Simulation summary

DFT (r2SCAN) gives CuAsSe [P21/m] an average of the 8 shortest interatomic distances from the Cu site of 2.798 Å.